Simulation summary

SnMnZn (#129); AM05 (remark: not the ground state); net moment 0.74 μB/atom
YRbS₂ (#166); GGA-PBEsol; lowest optical phonon at the zone centre (negative if imaginary) 77.85 cm⁻¹; mean electronic relative permittivity 5.013; long-wavelength refractive index (mean over directions) 2.239; birefringence (extraordinary less ordinary index) -0.248